Computed values

* Zr₂Si (space group I4/mcm): DFT-PBE density of states within about 0.4 eV of the Fermi level 0.566 states/eV per atom
* PbSnO₂ (space group P4mm), two-dimensional structure, 1L: DFT (LDA) (remark: doubtful) electron affinity 3.36 eV
* Sc₂O₃ (space group R3̄c), (0001) facet, film thickness 4.8 Å: DFT-PBE surface energy 1.39 J/m²
* TiTaSi₄ (space group F222), (110) facet, film thickness 8.3 Å: DFT-PBE surface energy 2.40 J/m²
* FeCo3 (space group P4/mmm), neutral Fe vacancy, 32-atom cell: DFT-PBEsol mean outward shift of the defect site's first shell of neighbours -0.056 Å, largest shift of a host atom 0.172 Å
* Nb2AlC MAX phase (space group P63/mmc), (10-10) surface, 10.8 Å film: DFT-r2SCAN (remark: doubtful: it includes the strain energy of another functional's geometry) surface energy 2.98 J/m²
* Pt₃Al (space group P4/mbm), Zn_Pt defect (site 1 of 3), doped with 8.33% zinc: PW91 density of states within about 0.4 eV of the Fermi level 0.372 states/eV per atom
* TaNb₃PN₃ (space group Pm), neutral P_N defect (site 1 of 3), 32-site supercell: DFT-PBEsol (remark: doubtful: the average over energy may be far from the value at the Fermi level itself, and can even change the other way) density of states within about 0.4 eV of the Fermi level 0.155 states/eV per atom
* NbZrS2Te2 (space group P2/m): optB88-vdW volume 25.4 Å³ per atom
* Sr₂CuO₄, thin film exposing the (001) face, ~12 Å thick, indexed on the ordered crystal's axes, outermost Sr replaced by Ca: DFT (LDA) (remark: doubtful) density of states within about 0.2 eV of the Fermi level 0.677 states/eV per atom
* NaAgCl₂ (space group Pmmn): DFT-PBEsol computed band gap 2.06 eV
* AgAsO₂ (space group C2), (001) facet, film thickness 12.6 Å: HSE06@PBE computed band gap 3.49 eV